DFT results

Crystal & Symmetry & expt. & Method & Result \\
\hline
YAuSe$_2$ & No. 62 & - & r2SCAN+rVV10 & ρ$_{calc}$ 6.97 g/cm³; cohesion energy 4.70 eV atom⁻¹ \\
CrB-type ThRu & - & - & r2SCAN+rVV10 & ρ$_{calc}$ 12.57 g/cm³; E$_{hull}$ (compound itself excluded from the hull) -106 meV atom⁻¹; cohesion energy 7.09 eV atom⁻¹; N(E$_F$) 0.59 per eV per atom \\
ScNbSb & No. 63 & - & r2SCAN+rVV10 & ρ$_{calc}$ 6.59 g/cm³; cohesion energy 5.30 eV atom⁻¹; N(E$_F$) 0.542 per eV per atom \\
Ca2(CN2)Cl2 & C2/m & - & r2SCAN & ρ$_{calc}$ 2.48 g/cm³; E$_{hull}$ (compound itself excluded from the hull) -21 meV atom⁻¹; cohesion energy 5.20 eV atom⁻¹ \\
BAs & No. 186 & BAs (F-43m): density 5.22 g/cm³ & r2SCAN & ρ$_{calc}$ 5.21 g/cm³; E$_{hull}$ (compound itself excluded from the hull) 22 meV atom⁻¹; cohesion energy 4.63 eV atom⁻¹ \\
Ir6Sn4GeB2 & Amm2 & - & r2SCAN & ρ$_{calc}$ 13.70 g/cm³; E$_{hull}$ (compound itself excluded from the hull) 19 meV atom⁻¹; cohesion energy 5.83 eV atom⁻¹; N(E$_F$) 0.19 per eV per atom \\
MgIr3 & I4/mmm & - & r2SCAN & ρ$_{calc}$ 17.33 g/cm³; cohesion energy 5.96 eV atom⁻¹; N(E$_F$) 0.535 per eV per atom \\
Ba$_2$CuO$_2$I & No. 12 & - & PBE & ρ$_{calc}$ 5.05 g/cm³; E$_{hull}$ (compound itself excluded from the hull) 170 meV atom⁻¹; cohesion energy 4.27 eV atom⁻¹ \\
HfTi$_2$B$_2$C$_2$ & No. 160 & - & PBEsol & ρ$_{calc}$ 7.67 g/cm³; N(E$_F$) 0.12 per eV per atom \\
LaCuPb & No. 186 & - & r2SCAN & ρ$_{calc}$ 8.91 g/cm³; E$_{hull}$ (compound itself excluded from the hull) 24 meV atom⁻¹; cohesion energy 4.08 eV atom⁻¹; N(E$_F$) 0.10 per eV per atom \\
ZnNi₄Tb & No. 216 & - & r2SCAN & ρ$_{calc}$ 9.52 g/cm³; E$_{hull}$ (compound itself excluded from the hull) 15 meV atom⁻¹; N(E$_F$) 0.51 per eV per atom \\
MgPd2Ga & Fm-3m & - & r2SCAN & ρ$_{calc}$ 8.56 g/cm³; E$_{hull}$ (compound itself excluded from the hull) -23 meV atom⁻¹; cohesion energy 3.90 eV atom⁻¹; N(E$_F$) 0.37 per eV per atom \\
Cs2TaVO6 & P21 & - & r2SCAN & ρ$_{calc}$ 5.13 g/cm³; cohesion energy 5.81 eV atom⁻¹ \\
La$_3$Rh$_4$Si$_4$ & No. 139 & - & r2SCAN & ρ$_{calc}$ 7.16 g/cm³; cohesion energy 5.80 eV atom⁻¹ \\
KAu(IO3)4 & C2 & - & r2SCAN & ρ$_{calc}$ 5.31 g/cm³; E$_{hull}$ (compound itself excluded from the hull) -6 meV atom⁻¹; cohesion energy 2.87 eV atom⁻¹ \\
ThNBr & P4/nmm & - & r2SCAN+D4 & ρ$_{calc}$ 8.41 g/cm³; E$_{hull}$ (compound itself excluded from the hull) -335 meV atom⁻¹ \\
VMo & No. 129 & - & PBE & ρ$_{calc}$ 8.39 g/cm³; E$_{hull}$ (compound itself excluded from the hull) -22 meV atom⁻¹; cohesion energy 5.95 eV atom⁻¹; N(E$_F$) 0.70 per eV per atom \\
SrS$_3$ & No. 113 & - & r2SCAN & ρ$_{calc}$ 3.38 g/cm³; cohesion energy 3.86 eV atom⁻¹ \\
IrPtBe$_2$ & No. 225 & - & r2SCAN & ρ$_{calc}$ 15.33 g/cm³; E$_{hull}$ (compound itself excluded from the hull) -14 meV atom⁻¹; cohesion energy 5.84 eV atom⁻¹; N(E$_F$) 0.18 per eV per atom \\
BN & P63/mmc & density 2.2 g/cm³ (hexagonal), cohesive energy 6.6 eV per atom (hexagonal) & r2SCAN+rVV10 & ρ$_{calc}$ 2.17 g/cm³; E$_{hull}$ (compound itself excluded from the hull) 14 meV atom⁻¹; cohesion energy 6.94 eV atom⁻¹ \\
ScBe5 & P6/mmm & density 2.381 g/cm³ (X-ray density) & r2SCAN & ρ$_{calc}$ 2.39 g/cm³; E$_{hull}$ (compound itself excluded from the hull) -36 meV atom⁻¹; cohesion energy 4.05 eV atom⁻¹; N(E$_F$) 0.24 per eV per atom \\
KZrS$_2$ & No. 166 & - & PBE & ρ$_{calc}$ 3.56 g/cm³; E$_{hull}$ (compound itself excluded from the hull) 12 meV atom⁻¹; cohesion energy 4.83 eV atom⁻¹; N(E$_F$) 0.42 per eV per atom \\
LaHTe & No. 194 & - & r2SCAN+rVV10 & ρ$_{calc}$ 6.52 g/cm³; cohesion energy 4.52 eV atom⁻¹ \\
TaV & No. 166 & - & r2SCAN+rVV10 & ρ$_{calc}$ 12.29 g/cm³; E$_{hull}$ (compound itself excluded from the hull) 28 meV atom⁻¹; cohesion energy 6.71 eV atom⁻¹; N(E$_F$) 1.04 per eV per atom \\
CaPdCd & No. 62 & - & r2SCAN & ρ$_{calc}$ 6.42 g/cm³; E$_{hull}$ (compound itself excluded from the hull) -13 meV atom⁻¹; cohesion energy 3.05 eV atom⁻¹; N(E$_F$) 0.40 per eV per atom \\
Ba$_2$ScInO$_5$ & No. 46 & - & r2SCAN & ρ$_{calc}$ 5.66 g/cm³; E$_{hull}$ (compound itself excluded from the hull) 25 meV atom⁻¹; cohesion energy 5.60 eV atom⁻¹ \\
Cs2Cd3Te4 & Ibam & Cs2Cd3Te4 (phase not stated): density 5.54 g/cm³ & r2SCAN & ρ$_{calc}$ 5.21 g/cm³; E$_{hull}$ (compound itself excluded from the hull) -26 meV atom⁻¹; cohesion energy 2.41 eV atom⁻¹ \\
VCrSi$_4$ & No. 181 & - & r2SCAN & ρ$_{calc}$ 4.93 g/cm³; E$_{hull}$ (compound itself excluded from the hull) 20 meV atom⁻¹; cohesion energy 4.82 eV atom⁻¹; N(E$_F$) 0.30 per eV per atom \\
L12 NaPb$_3$ & - & - & r2SCAN+rVV10 & ρ$_{calc}$ 9.34 g/cm³; E$_{hull}$ (compound itself excluded from the hull) -28 meV atom⁻¹; cohesion energy 2.76 eV atom⁻¹; N(E$_F$) 0.61 per eV per atom \\
CeRh$_3$B$_2$ & No. 191 & - & PBE & ρ$_{calc}$ 9.68 g/cm³; E$_{hull}$ (compound itself excluded from the hull) 0 meV atom⁻¹; cohesion energy 6.36 eV atom⁻¹; N(E$_F$) 0.76 per eV per atom \\
HfNH & No. 166 & - & r2SCAN+rVV10 & ρ$_{calc}$ 10.20 g/cm³; E$_{hull}$ (compound itself excluded from the hull) 81 meV atom⁻¹; cohesion energy 5.90 eV atom⁻¹ \\
NaLa & No. 129 & - & r2SCAN & ρ$_{calc}$ 3.61 g/cm³; cohesion energy 2.47 eV atom⁻¹ \\